## ScNiSn (P-62m)
DFT (r2SCAN) results
D_calc: 7.02 g/cm^3
ΔE vs. competing phases: -2 meV/atom
cohesive energy of the solid: 4.63 eV/atom
DOS at EF: 0.29 per eV per atom

## tetragonal Bi₂OTe₂ (P4/nmm)
r2SCAN+rVV10 results
D_calc: 8.16 g/cm^3
ΔE vs. competing phases: 100 meV/atom
cohesive energy of the solid: 3.13 eV/atom

## monoclinic BaNi₃Si₂ (C2/m)
DFT (r2SCAN) results
D_calc: 5.88 g/cm^3
ΔE vs. competing phases: 96 meV/atom
cohesive energy of the solid: 4.66 eV/atom
DOS at EF: 0.62 per eV per atom

## K2Se5 (P212121)
r2SCAN+rVV10 results
D_calc: 3.87 g/cm^3
ΔE vs. competing phases: 9 meV/atom
cohesive energy of the solid: 2.88 eV/atom

## monoclinic B₂PbSe₄ (P2₁/c)
DFT (r2SCAN) results
D_calc: 5.56 g/cm^3
ΔE vs. competing phases: 79 meV/atom
cohesive energy of the solid: 3.88 eV/atom

## hexagonal Al₃AuGe₂Mg₃ (P6̄2m)
DFT (r2SCAN) results
D_calc: 5.11 g/cm^3
ΔE vs. competing phases: 32 meV/atom
cohesive energy of the solid: 3.32 eV/atom
DOS at EF: 0.21 per eV per atom

## wolframite-type NaO₈ScW₂, treated as non-magnetic
DFT (r2SCAN) results
D_calc: 6.59 g/cm^3
cohesive energy of the solid: 6.33 eV/atom
expt.: NaO8ScW2 (P2/c): density 6.34 g/cm³ (single crystal)

## triclinic CsSe₃Sn (P1̄)
r2SCAN+rVV10 results
D_calc: 5.00 g/cm^3
ΔE vs. competing phases: 39 meV/atom
cohesive energy of the solid: 3.25 eV/atom
expt.: density 4.762 g/cm³ (triclinic, single crystal, X-ray density)

## WRu6Ga5 (Cmmm)
DFT (r2SCAN) results
D_calc: 11.51 g/cm^3
ΔE vs. competing phases: -26 meV/atom
cohesive energy of the solid: 5.36 eV/atom
DOS at EF: 0.46 per eV per atom

## In2SnBr6 (P21/c)
r2SCAN+rVV10 results
D_calc: 4.28 g/cm^3
ΔE vs. competing phases: 75 meV/atom
cohesive energy of the solid: 2.78 eV/atom

## monoclinic AgCd₂Se₄Tl (Cm)
DFT (r2SCAN) results
D_calc: 6.10 g/cm^3
ΔE vs. competing phases: 20 meV/atom
cohesive energy of the solid: 2.64 eV/atom
DOS at EF: 0.02 per eV per atom

## triclinic silver orthomolybdate (P1̄)
DFT (r2SCAN) results
D_calc: 6.26 g/cm^3
ΔE vs. competing phases: 18 meV/atom
cohesive energy of the solid: 4.54 eV/atom
expt.: Ag2MoO4 (cubic, Fd-3m): density 6.18 g/cm³ (298 K)

## Cr6O11 (P-1)
r2SCAN+U results
D_calc: 4.94 g/cm^3
ΔE vs. competing phases: 12 meV/atom
DOS at EF: 0.28 per eV per atom

## Sr2Fe2O5 (Fmmm)
DFT (r2SCAN) results
D_calc: 4.98 g/cm^3
ΔE vs. competing phases: 29 meV/atom
cohesive energy of the solid: 5.37 eV/atom

## cubic GeNi₂Zn₃ (Fd3̄m)
DFT (r2SCAN) results
D_calc: 8.24 g/cm^3
ΔE vs. competing phases: 13 meV/atom
cohesive energy of the solid: 3.15 eV/atom
DOS at EF: 0.32 per eV per atom
expt.: density 7.96 g/cm³ (Ni2SiZn3 type, X-ray density, X-ray diffraction)

## tetragonal Al₈Mn₄Zr (I4/mmm)
DFT (r2SCAN) results
D_calc: 4.51 g/cm^3
ΔE vs. competing phases: 33 meV/atom
cohesive energy of the solid: 3.99 eV/atom
DOS at EF: 0.48 per eV per atom